Computed values

crystal	system	functional	remark	Ec (intrinsic, max. path slope, forward) [MV/cm]	intrinsic coercive field for backward switching, from the steepest slope of the energy path [MV/cm]
Y,Ce-codoped polar orthorhombic (Pca2_1) HfO2 with Y on 6.25% and Ce on 3.12% of the cation sites and compensating vacancies on 1.56% of the O sites	zero stress, single Hf29Y2CeO63 SQS, homogeneous polarization switching via the tetragonal phase	DFT-r2SCAN	the same calculation in r2SCAN+rVV10 missed its lab check; real films switch at far lower fields	14.1	10.9